rev-vdW-DF2//r2SCAN+rVV10 run on clean (110) facet of W, reaction [C4H9S]* + Si2Cl6 → Cl* + [C4H9S]Si(SiCl3)Cl2 at a full inhibitor layer of butanethiol (bound by BuSH → C4H9S* + ½ H2; 6.1 per nm²), less one molecule per cell,, A = 1.48 nm² per cell (remark: not checked against measurements; the reference layer relaxed to a lower form) finished: ΔE, separated reactants → separated products = 0.69 eV
r2SCAN+rVV10 run on clean (0001) facet of Ru, reaction Ru(tmm)(CO)3 → Ru(tmm)(CO)2* + CO* (Ru(tmm)(CO)3 = tricarbonyl(trimethylenemethane)ruthenium) at a full inhibitor layer of butylsilane (bound by SiH3(nBu) → SiC4H10* + H2; 6.3 per nm²), less one molecule per cell,, A = 1.57 nm² per cell (remark: not checked against measurements; a spectator ligand has slipped on or left its metal; other bonds change too; the inhibitors move aside, over an unknown barrier; the reference layer relaxed to a lower form) finished: reaction energy with the products still adsorbed, referenced to the separated reactants = 1.95 eV